Calculated properties

Calculations on a neutral P monovacancy (V(P)) (site 1 of 2) in Al3P2As in P3m1 (24-atom supercell) with PBE0 yield a calculated gap between filled and empty levels of 0.000 eV. Calculations on the (010) facet of In4GaAlN6 in Cm (5.1 Å slab) with PBEsol yield an electron affinity of 4.60 eV.